DFT results

Calculations on In3Na5O4 (Cm, no. 8) with PBEsol yield a mean distance from the Na site to its 2 nearest neighbours of 2.191 Å.
With PBEsol, we obtain for LiNa7O4 (C2/m, no. 12) a mean distance from the Na site to its 2 nearest neighbours of 2.298 Å.